DFT results

Lu3GaO6 in R3, on the lattice of In3GaO6; PBE; average nearest-neighbor distance 2.079 Å; average Lu-site bond length (6 nearest neighbors) 2.218 Å
ordered Zr$_{0.5}$Ti$_{0.5}$Ge in R$\bar{3}$m; PBE; volume 19 Å3/atom
SnGeO4 in Pnc2, +3% biaxial strain in the (001) plane; rigid-ion Morse (force field); strain-induced change in total energy 26.81 meV atom⁻¹; avg. in-plane stress (+ = tension) 13.09 GPa
ordered Ga$_{0.75}$Al$_{0.25}$N in Cm, (100) in-plane biaxial strain of +1%; PBE; distance from aluminum to the furthest atom in its first coordination sphere 1.932 Å; strain along the (100) plane normal -0.455 %
SnHfS$_2$Se$_2$ in P2/m, (100) in-plane biaxial strain of +0.5%; RPBE; DOS at the Fermi level 0.123 states/eV per atom
Pb2TiSnO6 in Fm-3m, +2% uniaxial strain along [110], other dimensions held; PBEsol; strain-induced change in total energy 2.828 meV atom⁻¹; σ (uniaxial, tension positive) 3.785 GPa
ordered W$_{0.5}$Mo$_{0.5}$S$_2$, freestanding sheet; GFN1-xTB (tight binding) (remark: without LO-TO splitting); highest phonon wavenumber at q = 0 (without LO–TO splitting) 433 cm^-1
GeSi$_2$N$_4$ in P2$_1$/m, (001) in-plane biaxial strain of +2%; PBE; strain-induced change in total energy 10.93 meV atom⁻¹; avg. in-plane stress (+ = tension) 7.645 GPa
VI$_2$ in P$\bar{3}$m1; LDA; net spin moment 1.0 μB/atom
AlTi in P$\bar{6}$m2, +2% biaxial (0001) strain at constant perpendicular cell length; LAK; density of states within about 0.2 eV of the Fermi energy 1.144 states/eV per atom; mean Fermi velocity ⟨v$_F$⟩ 3.182 10⁵ m/s; strain-induced change in total energy 11.08 meV atom⁻¹; avg. in-plane stress (+ = tension) 5.125 GPa
VHf$_3$O$_8$ in P$\bar{4}$m2, under an applied pressure of 6 GPa; LAK; net spin moment 0.1 μB/atom
marcasite FeS2 in Pnnm; PET-OMAD-S (machine-learned potential); lowest zone-centre optic mode frequency (negative when imaginary) 199.4 cm^-1